Calculated properties

Q³ α-cristobalite SiO2(101) surface (4.9 SiOH nm⁻²), band of the symmetric N-H stretch of NH2 bonded to Hf (one mode per cell) at the reacting site after the step O-HfCl3* + NH3 → O-HfCl2(NH2)* + HCl (earlier: HfCl4 binds at O-H and loses Cl as HCl), supercell cross-section 1.6 nm² / GGA-PBEsol (remark: not checked against measurements; the product may have lower forms) / infrared intensity per cell for polarization perpendicular to the surface: 1.8 km/mol
GaAs:Si (F-43m, [Si] = 1.4×10²¹ cm⁻³, 6.25% of the As sublattice), neutral dopants on a regular lattice, r2SCAN cell of the dopant-free crystal, SOC off / HSE06 on r2SCAN geometries (remark: this method missed its lab check) / optical bandgap increase with EF lowered rigidly in the undoped host bands to give the same hole count: 0.652 eV / rigid-band optical mass of the undoped host at the same hole density: 0.428 m_e / unscreened free-carrier plasma energy from rigid emptying of the undoped host's valence bands to the same hole concentration: 2.10 eV
neutral Si atom interacting with a neutral Re atom in vacuum, energies in the center-of-mass system, collision at zero impact parameter, lowest state found / scalar-relativistic r2SCAN (remark: not checked against measurements; lacks spin-orbit coupling, which matters here) / minimum internuclear distance at a collision energy of 1 eV: 1.700 angstrom / minimum internuclear distance at a collision energy of 3 eV: 1.640 angstrom / minimum internuclear distance at a collision energy of 10 eV: 1.501 angstrom / minimum internuclear distance at a collision energy of 30 eV: 1.296 angstrom / minimum internuclear distance at a collision energy of 100 eV: 1.033 angstrom
BAs in F-43m, fully relaxed (111)[-1-12] shear deformation / r²SCAN / ε⊥ (normal to the slip plane) at shear strain γ = 21%: 2.4 % / ε⊥ (normal to the slip plane) at shear strain γ = 24.5%: 3.3 % / ε⊥ (normal to the slip plane) at shear strain γ = 25.8%: 3.7 % / ε⊥ (normal to the slip plane) at shear strain γ = 28%: 4.4 % / ε⊥ (normal to the slip plane) at shear strain γ = 31.5%: 6.0 %
diamond cubic Si in Fd-3m, Pt on Si's site next to interstitial H, net spin 1 μB at charge 0 and 0 μB at charge -1 / DD-r2SCAN (remark: the spin is unsure; such values missed their lab check) / vertical emission energy for radiative electron capture at charge state 0: 0.31 eV / vertical photoionisation energy for electron release from charge state -1: 0.58 eV / vertical emission energy for radiative hole capture at charge state -1: 0.57 eV / E_abs for hole photoemission to the valence band from q = 0 (vertical): 0.84 eV
amorphous 1:4:1 indium-gallium-zinc oxide, In atom (bonded to 4 O at 2.07 to 2.16 Å), non-defective cell, melt-quench realization 2 / HSE06 on r2SCAN geometries (remark: such values missed their lab check, which had only other elements; a learned potential made the glass) / quadrupole coupling constant C_Q of ¹¹⁵In: 212 MHz
a 3-layer stack of H-MoTe2 in AbA CaC AbA stacking, sites lettered from the bottom, anions in capitals, doped by two symmetric gates, carriers at 300 K, atoms held fixed / r2SCAN+rVV10 (remark: not checked against measurements) / layer-resolved hole fraction (layer 1 from the bottom, nh = 0.3×10¹³ cm⁻²): 0.33 / layer-resolved hole fraction (layer 2 from the bottom, nh = 0.3×10¹³ cm⁻²): 0.33 / layer-resolved hole fraction (layer 3 from the bottom, nh = 0.3×10¹³ cm⁻²): 0.33 / fraction of the doped electrons in layer 1 from the bottom at n = 0.3×10¹³ cm⁻²: 0.22 / fraction of the doped electrons in layer 2 from the bottom at n = 0.3×10¹³ cm⁻²: 0.57 / fraction of the doped electrons in layer 3 from the bottom at n = 0.3×10¹³ cm⁻²: 0.22
cubic BN, Ti_B, charge state +1, free-carrier scattering neglected, defect concentration 1 × 10²⁰ cm⁻³ / r2SCAN + T-matrix and Boltzmann transport (remark: this method missed its lab check on dopants that give free carriers; the defect's scattering is probably a little low) / lattice thermal conductivity κL at room temperature including only the force-constant perturbation of the defect: 354 W/mK
gas-phase dissociative electron attachment e⁻ + Ta(O)Me3 → TaMe3 + O⁻ / CCSD(T)//ωB97X-D3(BJ) (remark: not checked against measurements; a ground state's spin is unsure) / Eth (thermochemical, 0 K): 7.33 eV
amorphous 2:2:1 indium-gallium-zinc oxide, O atom (neighbours Ga at 1.86 Å (which has 5 O), Ga at 1.88 Å (4 O), Zn at 2.13 Å (5 O)), non-defective cell, melt-quench realization 2 / r2SCAN ΔSCF (remark: not checked against measurements; a learned potential made the glass) / O 1s core-level binding energy shift relative to the O average in the defect-free film: -0.60 eV
AlN in P63mc, (0001) I2 intrinsic stacking fault, 2×10²⁰ e⁻/cm³ in the conduction band / HSE06 on r2SCAN geometries (remark: not checked against measurements) / planar fault energy: 166 mJ/m²
Ge, Cr_i / r²SCAN (remark: a lower state may be missing) / unpaired electron count at charge +1: 5 / m_loc(Cr), q = +1, PAW-sphere projection: 3.56 Bohr magnetons
a-GaZnO (Ga:Zn = 5:1), O atom (bonded to 3 Ga; to 2 Ga without the defect; 3.06 Å from the defect) at an O vacancy holding one H (charge -1; as H on metal; the missing O was bonded to 3 Ga; nearest metals Ga at 1.5 Å, Ga at 1.7 Å, Ga at 2.1 Å, Ga at 3.2 Å and Ga at 3.4 Å) / r²SCAN (remark: not checked against measurements; a learned potential made the glass; metals trap two of the electrons, and in HSE06 such forms are almost never as stable as charge +1; without the cell's charged background, about 0.2 eV higher per unit of positive charge; with the core hole its sign may differ) / initial-state O 1s binding energy relative to the average for oxygen in the defect-free film: -0.25 eV / ΔEB(O 1s, initial state) with respect to the same site in the defect-free cell: 0.83 eV
Si2N2O in Cmc21, C_N-V_O complex, charge +2, spin 1/2, about C1 symmetry, nucleus: N with 3 Si at 1.71 to 1.74 Å, 2.84 Å from the atom with the most spin / PBEsol on HSE06 geometries / isotropic ¹⁴N hfcc: 6.06 MHz / dipolar hyperfine coupling T of ¹⁴N (A∥ = A_iso + 2T): 2.07 MHz / ¹⁴N NQCC: -1.93 MHz / spin density integrated over the atom's Voronoi cell: 0.040 electrons
*RhHCl2 → *RhCl2 + *H over Rh(111) / r2SCAN+rVV10//rev-vdW-DF2 (remark: this method puts whole depositions too far uphill; the slab's lower magnetic state isn't used) / ΔrE for separately adsorbed species: -0.18 eV
gas-phase EI fragmentation TeO(OH) + e⁻ → [Te(OH)]⁺ + O + 2e⁻ / CCSD(T)//ωB97X-D3(BJ) (remark: not checked against measurements) / Eth (thermochemical, 0 K): 12.43 eV
ferroelectric orthorhombic ZrO2, C_i / G0W0 from r2SCAN + r2SCAN relaxation energies (remark: a lower state may be missing; the host's gap may be too narrow; not converged with the cell's size; not checked against measurements) / transition level (+4/+2) above Ev: 2.67 eV / transition level (+2/0) above Ev: 3.33 eV / acceptor level (0/−1) above Ev: 3.51 eV / double acceptor level (−1/−2) above Ev: 3.72 eV
beta-Ga2O3, W_Ga, on Ga bonded to 6 O at 2.00 Å on average, magnetization 2 μB per cell at charge +1 and 3 μB per cell at charge 0 / r²SCAN (remark: one charge would lose its carrier to a band; from an extrapolated curve; such values missed their lab check) / energy released on relaxing charge state 0 from the equilibrium geometry of charge state +1 to its own: 0.74 eV / S (q = 0, from the q = +1 geometry): 15
Ag in Fm-3m, tin replacing silver at the intrinsic stacking fault on the (111) plane / r2SCAN (VASP) / defect relaxation volume away from the fault, in the bulk-like region: 6.1 Å³
InGaZnO4 in P2/m, Zn on Ga's site next to interstitial H, Ga and Zn ordered in rows, charge +1, spin 1/2, about C1 symmetry, nucleus: O with 1 Ga at 1.94 Å and 2 Zn at 2.05 to 2.06 Å, with the most spin / r2SCAN on HSE06 geometries / e²qQ/h for ¹⁷O: -5.35 MHz / spin density integrated over the atom's Voronoi cell: 0.469 electrons
amorphous 5:1:3 indium-gallium-zinc oxide, In atom (bonded to 5 O and 1 H; to 6 O without the defect; 1.97 Å from the defect) at interstitial H (charge -1; as H on metal; nearest metals Zn at 1.7 Å, In at 2.0 Å, In at 3.0 Å, Zn at 3.1 Å and In at 3.5 Å) / LAK on r2SCAN geometries (remark: such values missed their lab check, which had only other elements; a learned potential made the glass; usually not the lowest form at this charge) / quadrupole coupling constant C_Q of ¹¹⁵In: -221 MHz
H elimination from adsorbed cyclo[CH2CH2CH2CH2CH] to adsorbed cyclo[CH2CH2CH2CHCH] plus adsorbed H on the Si-terminated CoSi2(111) surface / rev-vdW-DF2 (remark: not checked against measurements) / ΔrE for separately adsorbed species: 0.43 eV
SiO2-capped Si0.75Ge0.25(001) pseudomorphically strained to silicon, O atom (bonded to 2 Si at 1.62 to 1.63 Å with an angle of 145°; 2.6 Å from the defect's centre; 1.5 Å into the amorphous SiO2 from the interface) at an O vacancy with added F (charge +1; 1.8 Å into the amorphous SiO2 from the interface) in a stack / HSE06 ΔSCF (remark: atoms' shifts narrowly missed their lab check; one small model of the interface; the alloy is an ordered stand-in) / defect-induced shift in the O 1s binding energy of the same atom: 0.99 eV
hydrogen-terminated 4H-SiC(0001) with one Si-H bond per top-layer Si atom, etch step (*C)3SiH + F(g) → (*C)3Si• + HF(g) (F• taking H), supercell cross-section 0.98 nm² / HSE06-D3(BJ)//r2SCAN+rVV10 with a ωB97M-V cluster correction (remark: not checked against measurements; on the hexagonally stacked one of this polytype's two terraces) / relative energy of the separated products (separated reactants = 0): -1.81 eV / reaction energy from separated reactants to adsorbed products: -1.93 eV / desorption energy of the gas-phase product: 0.13 eV
reaction intermediate of MoOCl4 + Al(C2H5)3 → MoO(C2H5)Cl3 + Al(C2H5)2Cl (ligand exchange, gas phase), spin singlet, new bonds made and old ones not yet broken, off-path / PW6B95-D3(BJ)//ωB97X-D3(BJ) (remark: not checked against measurements) / enthalpy change from the free reactants at 298 K: -58.8 kJ/mol
wurtzite Al0.75Sc0.25N doped with 8.33% Y on the cation sites, (0001) film, equibiaxial strain 0%, one SQS realization, cell contents Al32Sc12Y4N48 / r²SCAN (remark: the same calculation in r2SCAN+rVV10 missed its lab check) / electromechanical coupling coefficient k_t²: 16.7 %
amorphous Si3N4 with 4.3×10¹⁴ cm⁻² NH2 and 4.3×10¹⁴ cm⁻² NH, reaction N-H* + Ru(EtCp)(NC4H4) → N-Ru(NC4H4)* + EtCpH (Ru(EtCp)(NC4H4) = (ethylcyclopentadienyl)(pyrrolyl)ruthenium), 1.16 nm² supercell, gas pressure 10 Pa / transition-state theory on rev-vdW-DF2//r2SCAN+rVV10 (remark: this method missed its lab check on sticking probabilities; a structure isn't fully relaxed; its edge-sharing tetrahedra may be unusually reactive; one patch of a glass that a learned potential made; the product can fall back, so it assumes a further step that takes 1 s; the slab has a lower form; with estimated vibrations) / log10 of the site-normalised net rate (s⁻¹) at 150 °C, parallel reactions not considered: -24.4 / log10 of the site-normalised net rate (s⁻¹) at 250 °C, parallel reactions not considered: -22.6 / log10 of the site-normalised net rate (s⁻¹) at 350 °C, parallel reactions not considered: -20.5 / log10 of the site-normalised net rate (s⁻¹) at 450 °C, parallel reactions not considered: -17.4
the reaction Ti(CH3CH(CH3)O)4* + H* → Ti(CH3CH(CH3)O)3* + CH3CH(CH3)OH* on Al-terminated Al3Ti(110) / harmonic transition-state theory on optB88-vdW//rev-vdW-DF2 (remark: the same calculation in rev-vdW-DF2 missed its lab check on barriers; the saddle is only one stage's, and another may be higher; DFT didn't follow the whole path) / log₁₀(k1/s⁻¹), forward step, per site with θ = 1 for each adsorbed reactant, T = 200 °C: -6.9 / log₁₀(k1/s⁻¹), forward step, per site with θ = 1 for each adsorbed reactant, T = 300 °C: -3.2 / log₁₀(k1/s⁻¹), forward step, per site with θ = 1 for each adsorbed reactant, T = 400 °C: -0.7 / log10 of the reverse rate constant in s⁻¹ at 300 °C, per site at unit coverages: 4.7
untwisted (0°) bilayer of SnSe2 atop GaSe with the bottom-to-top stacking sequence AbbA CaB, stacking listed bottom to top, anions in uppercase, layers strained to a common in-plane lattice constant / DFT-LDA (remark: not checked against measurements) / VB edge position relative to E_vac on the upper side: -5.791 eV / conduction band edge with respect to the vacuum level above the slab: -5.432 eV
O3 + bare wurtzite ZnO(10-10) system, 0.75 intact molecules per nm² / r2SCAN+rVV10 (remark: the gap nearly closes, so it's sensitive to the cell and method) / shortest O-Zn bond length between adsorbate and surface: 1.98 angstrom / largest change in O–O bond distance upon adsorption: 0.084 angstrom
bare Cu(111) surface, reaction [C4H9O3P]H* + MoCl5 → [C4H9O3P]MoCl4* + HCl at a full inhibitor layer of butylphosphonic acid (bound by BuPO3H2 → PC4H10O3* + ½ H2; 5.4 per nm²), 1.48 nm² supercell, gas pressure 10 Pa / transition-state theory on rev-vdW-DF2//r2SCAN+rVV10 (remark: not checked against measurements; from a constrained structure, not a true saddle; the adsorbed precursor is ionized, so this holds only at about one per cell; the final products' energy is unknown; with estimated vibrations) / log10 of the site-normalised net rate (s⁻¹) at 250 °C, parallel reactions not considered: -30.2 / log10 of the site-normalised net rate (s⁻¹) at 400 °C, parallel reactions not considered: -23.6 / log10 of the site-normalised net rate (s⁻¹) at 550 °C, parallel reactions not considered: -19.3
amorphous HfO2 with 6.7 OH per nm², band of the O-H stretch of hydrogen-bonded OH bonded to Hf (one mode per cell), 1.2 nm² cell / GGA-PBEsol (remark: such values missed their lab check in r2SCAN+rVV10; one small patch, and a learned potential made the glass) / harmonic frequency: 3476 1/cm